{"compound": "single Cu adatom on Cu(110) under 1.5% biaxial tensile strain", "method": "transition-state theory on RPBE with r²SCAN+rVV10's prefactor", "remark": "not checked against measurements; the prefactor is assumed, and may be tenfold off", "kex per path, adatom ↔ surface atom (T = 25 °C) [s⁻¹]": 4.3e+06, "kex per path, adatom ↔ surface atom (T = 100 °C) [s⁻¹]": 6.1e+07, "kex per path, adatom ↔ surface atom (T = 250 °C) [s⁻¹]": 1.3e+09, "kex per path, adatom ↔ surface atom (T = 400 °C) [s⁻¹]": 6.7e+09}
{"compound": "sphalerite-type Al0.75Sc0.25N with Zr occupying 6.25% of the cation sublattice and compensating vacancies occupying 2.08% of it", "system": "stress-free, Al32Sc12Zr3N48 SQS supercell, one configuration", "method": "HSE06 on r²SCAN+rVV10 geometries", "remark": "not checked against measurements", "highest occupied level relative to that of the wurtzite phase, aligned at the anions [eV]": 0.25, "E_CBM − E_CBM(wurtzite), aligned at the anions [eV]": -0.61}